- BaCdOSe (P63mc), +0.75% biaxial strain in the (0001) plane: r2SCAN (remark: without LO-TO splitting) highest zone-center phonon 510 cm-1